Calculated properties

formula	system	method	remark	attempt frequency at 300 °C [s⁻¹]
migration of atomic fluorine into the Al-terminated (001) face of θ-phase CuAl₂	F areal density 1.4 nm⁻², from the energetically preferred site in the top 2.15 Å to that 2.15–4.3 Å below the surface	rev-vdW-DF2	not checked against measurements; a lower minimum on the outer side makes the barrier from there higher	6.7e+12
outward diffusion of F at the Si-terminated tetragonal MoSi2(112) surface	the most weakly bound atom of an adsorbed layer of 4.8 F atoms/nm² (4 per cell), with the others left on the surface, from its most stable site up to 2.15 Å deep to that on the surface	rev-vdW-DF2	not checked against measurements; a host atom moved far off its site; only for the fall into a nearer minimum, so the whole way out may be far slower; the saddle leads to a state with a displaced host atom	2.2e+13